DFT results

Within HSE06, CuGa2AsS2 (#119) is found to have a magnetic moment per atom of 0.00 μ_B/atom.
AgMg2GaTe4 (I-4) (temperature: 300) was studied in r²SCAN, where its phonon thermal conductivity κph in the direction where it is highest, from the Boltzmann equation with r2SCAN at room temperature equals 3.04 W m⁻¹ K⁻¹, its average lattice thermal conductivity κL at room temperature without isotope scattering (Boltzmann transport equation, r2SCAN) equals 2.95 W m⁻¹ K⁻¹, its four-phonon contribution to the total scattering rate of heat-carrying phonons at room temperature (BTE, r2SCAN) equals 22.6 %, its phonon MFP at 50% of cumulative κL at room temperature from the Boltzmann transport equation with r2SCAN equals 116.8 nm, its lattice thermal conductivity along the a axis at room temperature from the Boltzmann transport equation with r2SCAN equals 3.04 W m⁻¹ K⁻¹ and its lattice thermal conductivity along the b axis at room temperature (BTE, r2SCAN) equals 3.04 W m⁻¹ K⁻¹.